Computed values

| Crystal | Space group | Functional | Unscreened plasma energy of free electrons [eV] | Least unscreened plasma energy over polarisations [eV] | Lowest plasmon [eV] | Sunlight absorbed by an opaque piece [%] | Daylight through a 10 nm film [%] | Width of hyperbolic range [eV] |
|---|---|---|---|---|---|---|---|---|
| Mg2Sb | C2/m | r²SCAN | 5.24 | 3.63 | 13.39 | 47 | 31 | 0.00 |
| Al8Ag4CaSi | P4mm, #99 | r²SCAN | 4.89 | 2.91 | 13.70 | 37 | 23 | 0.00 |